Formula	Symmetry	Case	Theory	Computed band gap [eV]
AlTi2(10-10) surface	No. 189	d_slab = 4.3 Å	SG4	0.00